RPBE predicts that the He interstitial (He_i) in Ni (nickel) [Fm-3m] (ferromagnetic, energetically preferred site, He with 4 Ni neighbors) (remark: rough, from a coarse k-mesh) has a defect relaxation volume of 9.1 Å³.
DFT-PBEsol gives Cr on Ru's site in hcp Ru [P63/mmc] (remark: this method missed its lab check) a defect relaxation volume of -1.8 Å³, a formation energy sensitivity to equibiaxial tensile strain in the (001) plane, ∂E_form/∂ε of 56 meV/% and a slope of defect formation energy vs. axial tensile strain, uniaxial stress in the [100] direction of 21 meV/%.
RPBE predicts that Li incorporated on the Cu sublattice (LiCu) in theta-copper dialuminide [I4/mcm] (remark: not checked against measurements) has a defect relaxation volume of 1.8 Å³, a formation energy sensitivity to equibiaxial tensile strain in the (001) plane, ∂E_form/∂ε of -26 meV/% and a slope of defect formation energy vs. axial tensile strain, uniaxial stress in the [100] direction of -8 meV/%.
DFT-HSE06 predicts that a Ti–vacancy defect pair (TiHf–VHf) in m-hafnia (lowest-energy structure on the migration pathway) (remark: a rival form or path lies close; not checked against measurements) has a relaxation volume for q = -4, E_F at the VBM of 6.1 Å³ and a V_rel (q = -4, E_F = CBM) of 5.9 Å³.